DFT results

Crystal  Case  Method  Remark  Ru 3d5/2 XPS peak position on a Fermi-referenced binding-energy scale calibrated with one measured line [eV]  Ru 3d5/2 chemical shift referenced to the substrate's own Ru 3d5/2 line [eV]  Ru 3d5/2 XPS shift due to initial-state effects, measured from the substrate's own peak [eV]  Final-state contribution to the Ru 3d5/2 core-level shift relative to the substrate peak [eV]
clean (0001) surface of ruthenium  surface Ru atom (bonded to 9 Ru, and to Mo of the adsorbate; 0.1 Å below the adsorbate-free surface's top heavy atom) beside intact adsorbed MoCl5, adsorbed at an areal density of 0.99/nm²  r2SCAN ΔSCF on r2SCAN+rVV10 geometries  its lab check passed, but had no case like this  279.72  -0.27  -0.26  -0.01